Computed values

compound & symmetry & functional & result \\
\hline
orthorhombic ScWO4 & Cmmm & HSE & sizes of the largest moments within atomic spheres (W) 0.44 μB \\
monoclinic Ba3Zn2Ga2 & C2/m & r²SCAN & permittivity at 633 nm (ε1) -4.4; permittivity at 633 nm (ε2) 12 \\